Simulation summary

Q: What does r2SCAN+rVV10 with HSE06 band edges give for P21/m HfS3(001) on P42/nmc ZrO2(100)?
A: The valence-band edge of HfS3 above that of ZrO2 is -0.150 eV and the conduction-band edge of HfS3 above that of ZrO2 is -3.90 eV.

Task: estimate the r2SCAN+rVV10 with HSE06 band edges result for an I4/mcm W2B(001)/Cmcm Sr3Sn2O7(100) stack (remark: this method failed a lab check: a barrier's change between two metals on one substrate).
Answer: n-SBH -0.0394 eV and p-SBH 4.17 eV

Q: What does r2SCAN give for Nb2Mo (I4/mmm)?
A: The formation energy per atom is -0.10 eV/atom.

Task: estimate the a dielectric-dependent hybrid + spin-orbit coupling result for the BiScO3/BaTiO3 interface (substrate: BaTiO3(001)).
Answer: valence-band edge of BiScO3 above that of BaTiO3 0.690 eV, theoretical Eg(BiScO3) 3.52 eV and theoretical Eg(BaTiO3) 3.19 eV

Q: What does r2SCAN+rVV10 give for Fm-3m Co2FeGa(110) on P4mm BaTiO3(110) (remark: this method failed a lab check: work of separation)?
A: The ideal work of separation (W_sep) is 1.24 J m⁻².

Task: estimate the r2SCAN+rVV10 result for Fd-3m CoCr2O4(110) with a Pm-3m ScPt(110) overlayer (remark: this method failed a lab check: work of separation).
Answer: ideal work of separation (W_sep) 3.02 J m⁻²

Task: estimate the r2SCAN+rVV10 result for P-3m1 BaMg2Sb2(0001) with a Cmcm Pd3Te2(110) overlayer.
Answer: minimum atom–atom distance between film and substrate 2.51 Å and interfacial dipole 1.33 eV

Task: estimate the r2SCAN+rVV10 result for P-3m1 Mg3Sb2(10-11) with a Fm-3m Pd(111) overlayer.
Answer: minimum atom–atom distance between film and substrate 2.54 Å and interfacial dipole 2.09 eV